DFT results

| compound | case | functional | remark | result |
|---|---|---|---|---|
| MgO | substitutional platinum on the magnesium site (Pt_Mg) | HSE06 | - | most positive stable charge 2 e; minimum stable charge state -2 e |
| Ge | carbon-vacancy complex (V_Ge–C_Ge), net spin 1 μB at charge -1 and 2 μB at charge -2 | HISS + one-dimensional multiphonon theory with HSE06 coupling | the spin is unsure; from an extrapolated curve; other routes probably dominate; such values missed their lab check badly, and real capture can be far faster | direct NMP electron capture cross section, 300 K, charge state -1 3.1e-19 cm² |
| C_N at the 180° domain wall parallel to (10-10) in hexagonal wurtzite AlN | the zigzag inversion boundary IDB*, charge -1, one defect per 185 Å² of wall, wall moving held flat | r²SCAN on r²SCAN+rVV10 geometries | not checked against measurements | total barrier to moving the same area of domain wall with no defect present 6.017 eV |
| an isolated pair of neutral Rh atoms | lowest electronic state found, relative to the separate atoms | scalar-relativistic LDA | not checked against measurements | two-body interaction energy at 0.35 Å separation 8079.6 eV; two-body interaction energy at 0.4 Å separation 5535.1 eV; two-body interaction energy at 0.45 Å separation 3929.1 eV; two-body interaction energy at 0.5 Å separation 2887.7 eV; two-body interaction energy at 0.6 Å separation 1643.9 eV; two-body interaction energy at 0.7 Å separation 951.4 eV |